First-principles data

Hf3MnCo2 (space group P4/mmm) was studied in DFT (r2SCAN), where its Im ε$_{inter}$ at ħω = 3 eV equals 21 and its Im ε$_{inter}$ at ħω = 5 eV equals 11.
Within r²SCAN+rVV10, Y$_4$GeTe$_4$ (space group C2/m) is found to have an Im ε$_{inter}$ at ħω = 3 eV of 8.5 and an Im ε$_{inter}$ at ħω = 5 eV of 9.6.
LaCu$_4$Sb$_3$ (space group P4/mmm) was studied in DFT (r2SCAN), where its Im ε$_{inter}$ at ħω = 3 eV equals 14 and its Im ε$_{inter}$ at ħω = 5 eV equals 9.3.
Ir$_2$GeSb (space group Pmc2$_1$) was studied in DFT (r2SCAN), where its Im ε$_{inter}$ at ħω = 0.5 eV equals 6.5, its Im ε$_{inter}$ at ħω = 0.75 eV equals 8.4, its Im ε$_{inter}$ at ħω = 1 eV equals 8.4, its Im ε$_{inter}$ at ħω = 1.25 eV equals 11, its Im ε$_{inter}$ at ħω = 1.5 eV equals 15 and its Im ε$_{inter}$ at ħω = 2 eV equals 18.
Within DFT (r2SCAN), Y$_5$MgZn$_4$ (space group P4/mmm) is found to have an Im ε$_{inter}$ at ħω = 3 eV of 11 and an Im ε$_{inter}$ at ħω = 5 eV of 4.8.
ScCoRu$_2$C (space group P4/mmm) was studied in DFT (r2SCAN), where its Im ε$_{inter}$ at ħω = 0.5 eV equals 34, its Im ε$_{inter}$ at ħω = 0.75 eV equals 27, its Im ε$_{inter}$ at ħω = 1 eV equals 25, its Im ε$_{inter}$ at ħω = 1.25 eV equals 21, its Im ε$_{inter}$ at ħω = 1.5 eV equals 20 and its Im ε$_{inter}$ at ħω = 2 eV equals 23.
Within DFT (r2SCAN), Sr$_3$Pt$_3$Al (space group Cmcm) is found to have an Im ε$_{inter}$ at ħω = 3 eV of 7.0 and an Im ε$_{inter}$ at ħω = 5 eV of 5.0.
Within DFT (r2SCAN), MgCo$_2$Ge (space group Fm$\bar{3}$m) is found to have an Im ε$_{inter}$ at ħω = 3 eV of 8.4 and an Im ε$_{inter}$ at ħω = 5 eV of 9.6.
Within DFT (r2SCAN), TaPd5Al (space group P4/mmm) is found to have an Im ε$_{inter}$ at ħω = 3 eV of 23 and an Im ε$_{inter}$ at ħω = 5 eV of 6.8.
TiPd2Au2 (space group C2/m) was studied in DFT (r2SCAN), where its Im ε$_{inter}$ at ħω = 0.5 eV equals 44, its Im ε$_{inter}$ at ħω = 0.75 eV equals 30, its Im ε$_{inter}$ at ħω = 1 eV equals 21, its Im ε$_{inter}$ at ħω = 1.25 eV equals 30, its Im ε$_{inter}$ at ħω = 1.5 eV equals 35 and its Im ε$_{inter}$ at ħω = 2 eV equals 28.
Within r²SCAN+rVV10, CsBeP (space group P4/nmm) is found to have an Im ε$_{inter}$ at ħω = 0.5 eV of 14, an Im ε$_{inter}$ at ħω = 0.75 eV of 4.1, an Im ε$_{inter}$ at ħω = 1 eV of 2.2, an Im ε$_{inter}$ at ħω = 1.25 eV of 1.7, an Im ε$_{inter}$ at ħω = 1.5 eV of 1.5 and an Im ε$_{inter}$ at ħω = 2 eV of 1.3.
Zr2AsP (space group R3m) was studied in DFT (r2SCAN), where its Im ε$_{inter}$ at ħω = 3 eV equals 17 and its Im ε$_{inter}$ at ħω = 5 eV equals 10.
Within DFT (r2SCAN), SrLaCu$_{10}$ (space group Pmmm) is found to have an Im ε$_{inter}$ at ħω = 3 eV of 9.5 and an Im ε$_{inter}$ at ħω = 5 eV of 6.4.
Within DFT (r2SCAN), Mg$_3$Ag$_3$Ga$_2$ (space group P$\bar{6}$2m) is found to have an Im ε$_{inter}$ at ħω = 3 eV of 9.8 and an Im ε$_{inter}$ at ħω = 5 eV of 2.8.
Within r²SCAN+rVV10, PdTeI (space group P4$_2$/mmc) is found to have an Im ε$_{inter}$ at ħω = 3 eV of 8.4 and an Im ε$_{inter}$ at ħω = 5 eV of 2.4.
YMgRh$_4$Ga$_2$ (space group P4/mmm) was studied in DFT (r2SCAN), where its Im ε$_{inter}$ at ħω = 0.5 eV equals 28, its Im ε$_{inter}$ at ħω = 0.75 eV equals 30, its Im ε$_{inter}$ at ħω = 1 eV equals 26, its Im ε$_{inter}$ at ħω = 1.25 eV equals 25, its Im ε$_{inter}$ at ħω = 1.5 eV equals 24 and its Im ε$_{inter}$ at ħω = 2 eV equals 23.
Sr2Ir5B4 (space group Fmmm) was studied in DFT (r2SCAN), where its Im ε$_{inter}$ at ħω = 0.5 eV equals 21, its Im ε$_{inter}$ at ħω = 0.75 eV equals 11, its Im ε$_{inter}$ at ħω = 1 eV equals 15, its Im ε$_{inter}$ at ħω = 1.25 eV equals 17, its Im ε$_{inter}$ at ħω = 1.5 eV equals 18 and its Im ε$_{inter}$ at ħω = 2 eV equals 19.
LaCoAl$_4$ (space group Pmma) was studied in DFT (r2SCAN), where its Im ε$_{inter}$ at ħω = 3 eV equals 19 and its Im ε$_{inter}$ at ħω = 5 eV equals 8.3.
Nb3Cr2Ru (space group P4/mmm) was studied in DFT (r2SCAN), where its Im ε$_{inter}$ at ħω = 0.5 eV equals 59, its Im ε$_{inter}$ at ħω = 0.75 eV equals 30, its Im ε$_{inter}$ at ħω = 1 eV equals 29, its Im ε$_{inter}$ at ħω = 1.25 eV equals 33, its Im ε$_{inter}$ at ħω = 1.5 eV equals 34 and its Im ε$_{inter}$ at ħω = 2 eV equals 37.
Within DFT (r2SCAN), V12WGe3 (space group Pmmm) is found to have an Im ε$_{inter}$ at ħω = 0.5 eV of 120, an Im ε$_{inter}$ at ħω = 0.75 eV of 77, an Im ε$_{inter}$ at ħω = 1 eV of 57, an Im ε$_{inter}$ at ħω = 1.25 eV of 50, an Im ε$_{inter}$ at ħω = 1.5 eV of 40 and an Im ε$_{inter}$ at ħω = 2 eV of 27.
Within DFT (r2SCAN), Nb$_6$IrGa (space group Pm$\bar{3}$) is found to have an Im ε$_{inter}$ at ħω = 0.5 eV of 116, an Im ε$_{inter}$ at ħω = 0.75 eV of 54, an Im ε$_{inter}$ at ħω = 1 eV of 55, an Im ε$_{inter}$ at ħω = 1.25 eV of 66, an Im ε$_{inter}$ at ħω = 1.5 eV of 50 and an Im ε$_{inter}$ at ħω = 2 eV of 33.
Within DFT (r2SCAN), SrPd2Ga3 (space group P6/mmm) is found to have an Im ε$_{inter}$ at ħω = 0.5 eV of 74, an Im ε$_{inter}$ at ħω = 0.75 eV of 46, an Im ε$_{inter}$ at ħω = 1 eV of 25, an Im ε$_{inter}$ at ħω = 1.25 eV of 17, an Im ε$_{inter}$ at ħω = 1.5 eV of 12 and an Im ε$_{inter}$ at ħω = 2 eV of 8.1.
LaAg$_4$In$_2$ (space group I4/mmm) was studied in DFT (r2SCAN), where its Im ε$_{inter}$ at ħω = 3 eV equals 12 and its Im ε$_{inter}$ at ħω = 5 eV equals 4.2.
Fe$_2$Ni (space group P$\bar{3}$m1) was studied in DFT (r2SCAN), where its Im ε$_{inter}$ at ħω = 3 eV equals 15 and its Im ε$_{inter}$ at ħω = 5 eV equals 6.2.